Computed values

r2SCAN+U+rVV10 gives FeWCl6 in Cm a bulk modulus K of 15 GPa.
r2SCAN gives MgSc2S4 in Cm a bulk modulus K of 82 GPa.
r2SCAN gives FeHf in #63 a bulk modulus K of 126 GPa.
r2SCAN+U gives La2NiMnO6 (lanthanum nickel manganite) in #5 a bulk modulus K of 174 GPa.